First-principles data

Crystal & Symmetry & observed & Functional & Result \\
\hline
SrCa2Rh & #62 & - & DFT (r2SCAN) & crystal density 3.56 g/cc; energy relative to competing phases 35 meV per atom; atomisation energy per atom 3.10 eV atom⁻¹; total DOS at the Fermi energy 0.57 per eV per atom \\
NiGeSe & #29 & - & DFT (r2SCAN) & crystal density 7.16 g/cc; energy relative to competing phases 22 meV per atom; atomisation energy per atom 3.99 eV atom⁻¹; total DOS at the Fermi energy 0.05 per eV per atom \\
KBaTa2O6 & #225 & - & DFT (r2SCAN) & crystal density 7.97 g/cc; energy relative to competing phases 1 meV per atom; atomisation energy per atom 6.65 eV atom⁻¹; total DOS at the Fermi energy 0.18 per eV per atom \\
GaHCl2 & #15 & - & r2SCAN+D4 & crystal density 2.64 g/cc \\
Rb3PdP & #63 & - & r2SCAN+rVV10 & crystal density 3.61 g/cc; atomisation energy per atom 2.35 eV atom⁻¹; total DOS at the Fermi energy 0.331 per eV per atom \\
RaBe2N2 & I4/mcm & - & DFT (r2SCAN) & crystal density 6.34 g/cc; energy relative to competing phases -89 meV per atom; atomisation energy per atom 4.77 eV atom⁻¹ \\
Ni3Si7 & #229 & - & DFT (r2SCAN) & crystal density 4.75 g/cc; energy relative to competing phases 296 meV per atom; atomisation energy per atom 4.68 eV atom⁻¹; total DOS at the Fermi energy 0.49 per eV per atom \\
Ca2YS3 & #164 & - & DFT (r2SCAN) & crystal density 3.30 g/cc; atomisation energy per atom 5.24 eV atom⁻¹; total DOS at the Fermi energy 0.214 per eV per atom \\
Cs2O & #164 & Cs2O (R-3m): cohesive energy 2.58 eV per atom (heats of formation); Cs2O (hexagonal, R-3m): density 4.65 g/cm³ (298 K) & r2SCAN+rVV10 & crystal density 4.81 g/cc; energy relative to competing phases -147 meV per atom; atomisation energy per atom 2.66 eV atom⁻¹ \\
Ca3BN3 & #123 & - & DFT (r2SCAN) & crystal density 2.82 g/cc; energy relative to competing phases -53 meV per atom; atomisation energy per atom 5.10 eV atom⁻¹ \\
Nd3Y(BO3)4 & Pm & - & DFT (r2SCAN) & crystal density 5.47 g/cc; energy relative to competing phases 18 meV per atom \\
malayaite (CaSnSiO5) & - & density 4.3 g/cm³ (malayaite) & r2SCAN+rVV10 & crystal density 4.57 g/cc; energy relative to competing phases -7 meV per atom; atomisation energy per atom 5.91 eV atom⁻¹ \\